Co₈Mo in I4/mmm, neutral nitrogen at an interstitial site (Nᵢ), 27-atom cell by DFT-HSE06 → cell spin magnetic moment 49.15 μ_B, maximum local spin moment 2.171 μ_B
Al₆CuNi₂Rh₃ in C2/m by HLE17 → density of states within about 0.4 eV of the Fermi energy 0.429 states/eV per atom
PbBaCl₄ in P4/mmm, neutral lead vacancy (V_Pb), 24-atom cell by mBJ → cell spin magnetic moment 2 μ_B, maximum local spin moment 0.150 μ_B
MgBa₂B₂S₆ (1 0 0) in C2/m, 9.9 Å film by DFT-HSE06 → ionization potential (IP) 4.83 eV
BaSrZn2SiSn in P3m1, neutral Zn interstitial, 24-atom cell, from the pure elements by DFT-PBEsol → formation energy 0.60 eV
InSb₂Se in R3m, freestanding sheet, 1 layer by DFT (LDA) → density of states within about 0.2 eV of the Fermi energy 0.591 states/eV per atom
Sn₄Pd₂Sb (0001) in R3̄m, 9.5 Å film by DFT-PBEsol → surface energy 0.71 J/m²
MgSc6SnN8 in P-42m, Bi substituting for Sn, 1 in 4 by DFT-r2SCAN → lattice parameter a 4.895 angstrom, cell parameter along the c axis 9.699 angstrom, average distance from the dopant site to its 4 nearest neighbors 2.251 angstrom, relative change in mean atomic volume 0.856 %
Cr₅KSe₈ in C2/m, neutral selenium vacancy (V_Se) (site 4 of 4), 28-atom cell by optPBE-vdW → cell spin magnetic moment 32 μ_B, maximum local spin moment 3.416 μ_B
AgGa4Al3 in P-1, neutral Al vacancy (10-fold site), 32-atom cell by DFT-HSE06 → density of states within about 0.4 eV of the Fermi energy 0.329 states/eV per atom
NiZr₂P₂ (112̄0) in P6₃/mmc, 5.6 Å film by N12 → density of states within about 0.2 eV of the Fermi energy 0.550 states/eV per atom
Sb₃Se₄ in R3̄m, bromine-for-selenium substitution (Br_Se) (3-fold site), 1 in 16 by DFT-r2SCAN → density of states within about 0.4 eV of the Fermi energy 0.410 states/eV per atom